DFT results

CdZnSn2O6 (R3), +1.5% biaxial strain in the (10-10) plane / SevenNet-l3i5 (machine-learned potential) / volume: 12.9 Å³ per atom
B2NP (Pmm2) / DFT-PBE (remark: doubtful: it includes the strain energy of another functional's geometry) / formation energy: -0.25 eV per atom
GaP / GW (G₀W₀@PBE) / calculated smallest direct gap: 2.436 eV; vs measured: smallest direct gap 2.78 eV (zincblende, 300 K, at zone centre)
LiPbCoF6 (P321) / PBE+U / formation energy: -2.62 eV per atom